With RPBE, we obtain for rhenium diffusion along the CSL heterointerface of Mo(110) and β-phase Si$_3$N$_4$(0001) (lattices matched 15:2 by surface cells, in-plane rotation 19.5°, Si$_3$N$_4$ lattice strained to fit by 3.6% and 1.5%) (remark: the same calculation in r2SCAN missed its lab check; an idealized interface) a segregation energy from its most stable site in bulk Mo (negative if bound) of -0.43 eV.
With r2SCAN+rVV10, we obtain for the reconstructed C54 TiSi$_2$(001) slab with 11.5 I per nm² adsorbed (in-plane supercell area: 1.57 nm2) (remark: a rebuilt layer, which a real surface needn't reach; from a provisional projection) a mean ICOHP of the intact back bonds to Si, Ti before the modification (surface Ti bonded to 2 I of the added atoms) of -1.95 eV and a mean ICOHP of the intact back bonds to Si, Ti after the modification (surface Ti bonded to 2 I of the added atoms) of -1.73 eV.
Calculations on SiCl(CH$_3$)$_3$* → SiCl(CH$_3$)$_2$* + CH$_3$* on Ni(111) with optB88-vdW//rev-vdW-DF2 (remark: not checked against measurements) yield a reaction energy (each species adsorbed separately) of -0.38 eV.
Calculations on the elementary step SiH$_2$I$_2$* → SiH$_2$I* + I* on the Cp-precovered (4.0 per nm²) Si-terminated CoSi$_2$(111) surface (periodic surface cell of 1.49 square nanometres) with harmonic transition-state theory on RPBE//rev-vdW-DF2 (remark: the layer has a lower arrangement that the search missed; a lower path may have been missed; no saddle, and the path may rise further) yield a log10 of the reaction probability per collision from the gas (300 °C, if the layer doesn't block it) of -24.5.
With LAK on r2SCAN geometries, we obtain for an O atom (bonded to 2 Ga and 1 Zn; 2.87 Å from the defect) at an O vacancy holding one H (charge -1; as H on metal; the missing O was bonded to 2 Ga and 2 Zn; nearest metals Ga at 1.8 Å, Zn at 2.2 Å, Ga at 2.4 Å, Zn at 3.3 Å and Ga at 3.6 Å) in non-crystalline In–Ga–Zn oxide with [In]:[Ga]:[Zn] = 1:3:2 (remark: such values missed their lab check; a learned potential made the glass; metals trap two of the electrons, and in HSE06 such forms are almost never as stable as charge +1) a quadrupole coupling C_Q of ¹⁷O of 4.43 MHz.
With PBEsol on HSE06 geometries, we obtain for silicon replacing phosphorus (SiP) in InP (indium phosphide) (charge 0, spin 1/2, about Cs symmetry, nucleus: In with 3 P at 2.55 to 2.59 Å and 1 Si at 2.56 Å, 2.56 Å from the atom with the most spin, mean of 2 alike) (remark: sensitive to the k-mesh) a net spin on the atom (in its Voronoi cell) of 0.011 electrons.
With rev-vdW-DF2, we obtain for CH3 adsorbed on Mo(110) precovered with 1.1 PhMe per nm² (periodic surface cell of 1.75 square nanometres) a net Bader charge on the adsorbate of -0.54 e, a work function change on adsorption of -0.12 eV and a highest harmonic wavenumber of the adsorbate of 2835 cm-1.
With PBEsol on HSE06 geometries, we obtain for manganese replacing titanium (MnTi) in rutile titanium dioxide (charge -1, S = 2, approximately D2h symmetry) a net spin on all the Mn atoms of 3.44 electrons, a net spin on all the O atoms of 0.20 electrons and a net spin on all the Ti atoms of 0.36 electrons.
With r2SCAN with HSE06 band edges, we obtain for lead replacing titanium (PbTi) in tetragonal barium titanate in P4mm (each chemical potential set to the energy per atom of the pure element) (remark: the perfect host is probably unstable at 0 K; not checked against measurements) a formation energy with Fermi level in mid gap of 7.80 eV and a most stable charge with Fermi level in mid gap of 0.00 e.
Calculations on the band of the skeletal bend at OH bonded to Ga and In (mixed with the skeletal bend at C bonded to three C and N; In-O stretch of OH bonded to Ga and In; one mode per cell) at the reacting site before the step O-SiH2(NHtBu)* + H2O → O-SiH2(OH)* + tBuNH2 (earlier: SiH2(NHtBu)2 binds at O-H and loses NHtBu as tBuNH2) on amorphous InGaZnO$_4$ with a surface OH density of 6.9 nm⁻² (slab model with a cell area of 1.2 nm²) with PBEsol (remark: such values missed their lab check in r2SCAN+rVV10; one small patch, and a learned potential made the glass; less sure, as it couples to atoms that were held) yield a harmonic wavenumber of 348 cm-1.
Calculations on the reaction Si-O + H2S → Si-SH + H-O of one molecule with one Si-O bond in OSG (SiCOH) with a Si-CH$_2$-Si to Si-O-Si ratio of 1:3 (Si$_{32}$C$_{16}$O$_{48}$H$_{32}$ cell) (site selected as typical, Si–O distance 1.62 Å, first shell of 4 O for the attacked Si and 2 Si for the leaving O, Si–O–Si = 136°) with r2SCAN+rVV10 (remark: this method missed its lab check on reaction energies; the glass is a bond-switching model) yield a reaction energy (from the free gas and the empty glass, negative if favourable) of 1.36 eV.
Calculations on the reaction Ge2H6(g) + Cl* → GeH3* + GeH3Cl(g) (exchange with a surface group; the two bonds swap partners) at a surface Ge atom on Cl-covered Ge(001)-2×1 (2.56 nm² cell) with rev-vdW-DF2//r2SCAN+rVV10 (remark: not checked against measurements) yield an adsorption energy before reaction (negative if bound) of -0.22 eV, a reaction energy (from the separated reactants to the separated products) of -0.35 eV, a reaction energy (from the separated reactants to the adsorbed products, before desorption) of -0.44 eV and a desorption energy of the gaseous product of 0.10 eV.
With rev-vdW-DF2//r2SCAN+rVV10, we obtain for the etch step (*N)2Si(OH)2 + H2O(g) + H2O(g) → (*N)Si(OH)3 + *NH + H2O(g) (H2O breaking the Si-N back bond, with a second H2O as the proton's relay; once the site has reacted with 1 H2O) on amorphous Si3N4 with 4.3 NH2 and 4.3 NH per nm² (at the Si that starts bonded to O at 1.63, O at 1.66, N at 1.75 and N at 1.79 Å, whose 1.75 Å bond breaks, 1.16 nm² cell) (remark: not checked against measurements; one patch of a glass that a learned potential made; one site of one small amorphous model; the surface is metastable, as it has a lower form) a co-adsorption energy of both molecules before reaction (negative if bound) of -1.18 eV and a reaction energy (from the separated reactants to the separated products, at the best site found) of -1.15 eV.
Calculations on a carbon–fluorine defect pair (CSi–FC) in 4H-silicon carbide (4H polytype, charge +2, spin 1/2, on the hexagonal site of Si and the quasi-cubic site of C, about Cs symmetry, nucleus: Si with 4 C at 1.89 to 1.97 Å, 3.16 Å from the atom with the most spin) with r2SCAN on HSE06 geometries (remark: the isotropic part lacks core polarization) yield an isotropic ²⁹Si hyperfine coupling a of -128 MHz and an axial ²⁹Si hyperfine coupling b (A∥ = a + 2b) of -5.17 MHz.
Calculations on the Ru/o-Hf$_{0.5}$Zr$_{0.5}$O$_2$/Ru stack in short circuit ((111)-oriented Pca2_1 film, (0001)-oriented metal) (6 cation planes thick, ordered alloy, hcp Ru strained to fit the film, abrupt single-domain model, polarization counted from cubic fluorite, with Sc in place of all the outermost cations and 1/2 O removed for each outermost cation at its top interface, polarized away from the top interface) with TASK on r2SCAN+rVV10 geometries (remark: not checked against measurements) yield a shift of the top interface's electron barrier from the stoichiometric interface's of 0.36 eV.
Calculations on the etch step *SbH + HCl(g) → Cl (on 1 Ga) + *SbH-H (HCl splitting its H-Cl bond; once the site has reacted with 1 HCl) on pristine GaSb(110) (lateral cell size: 1.58 nm²) with transition-state theory on RPBE//r2SCAN+rVV10 (remark: not checked against measurements) yield a log10 of the rate of crossing the barrier in s⁻¹ (from the gas at 1 Torr, per free site, 25 °C) of -5.7, a log10 of the rate of crossing the barrier in s⁻¹ (from the gas at 1 Torr, per free site, 250 °C) of -1.9 and a log10 of the rate of crossing the barrier in s⁻¹ (from the gas at 1 Torr, per free site, 600 °C) of 0.2.